Calculated properties

Compound; Space group; System; Method; Result
antifluorite dipotassium monosulfide; -; neutral Kᵢ, supercell of 24 atoms; WC; "calculated maximum gap around the Fermi energy 2.289 eV; calculated occupied-unoccupied gap 0.000 eV"
LiAg₂Cd; P4/mmm, No. 123; -; PBEsol; "density of electronic states g(E) within roughly 0.2 eV on either side of the Fermi level 0.305 states/eV per atom; average vF 10.30 10⁵ m/s"